First-principles data

SnSi<sub>2</sub>CGe<sub>2</sub> (Cm); r2SCAN; heat of formation: 0.29 eV atom⁻¹
Mg<sub>4</sub>PbP<sub>2</sub>As<sub>2</sub> (P4/mmm); PBE (remark: doubtful: it includes the strain energy of another functional's geometry); heat of formation: -0.25 eV atom⁻¹